In experiments on unstrained Mg2SiO4 (forsterite, Pnma), the band gap is 7.8 eV. LDA predicts that trigonal Mg$_2$SiO$_4$ (magnesium orthosilicate) (P$\bar{3}$m1, #164) (ε = -2.25% along [1$\bar{1}$00], all other strain components zero) has a computed band gap of 4.93 eV. SCAN+rVV10 predicts that trigonal AlAsInP (P3m1, #156) has a volume of 23.9 Å³ per atom. rVV10 gives trigonal Al$_{10}$TiW (P312, #149) (+1% biaxial strain parallel to (0001)) a density of states within about 0.4 eV of the Fermi level of 0.513 states/eV per atom. r²SCAN predicts that hexagonal As$_3$InTi$_4$ (P6$_3$/mmc, #194) has a volume of 18.4 Å³ per atom. PBEsol gives ordered Cs0.5K2.5P (No. 156) (on the lattice of RbK5P2) (remark: doubtful: the gap is so narrow that the bands may be inverted) a hole mass (harmonic mean over directions) of 1.937 m_e. EAM (force field) gives orthorhombic FePdPt$_2$ (Imm2, #44) a lowest optical phonon at the zone centre (negative if imaginary) of -53.30 cm⁻¹. HSE06 predicts that rhombohedral AlGdH$_6$ (R$\bar{3}$m, #166) (constrained to the PrAlH$_6$ lattice) has a magnetic moment of 0.88 μB per atom. PET-MAD-S 1.6 (machine-learned potential) predicts that orthorhombic Au$_2$GaMg$_2$ (Immm, #71) (+2% biaxial strain parallel to (010)) has an energy relative to the unstrained cell of 4.825 meV/atom and a mean in-plane stress, positive in tension of 2.056 GPa. r²SCAN gives orthorhombic Br$_3$ClGeRb$_2$ (Immm, #71) (constrained to the Cs$_2$GeClBr$_3$ lattice) an onset of strong absorption (10 per μm) of 2.001 eV, a refractive index at 589 nm of 2.233, a refractive index at 193 nm of 1.484 and an extinction coefficient at 193 nm of 0.479. r²SCAN predicts that Na2SnS2Te (Imm2) has an electron effective mass of 0.30 electron masses. LDA predicts that monoclinic CdSSn (P2$_1$/m, #11) has a density of states within about 0.2 eV of the Fermi level of 0.272 states/eV per atom. PBEsol gives rhombohedral Ba$_2$BrP (R$\bar{3}$m, #166) a formation energy of -1.65 eV per atom.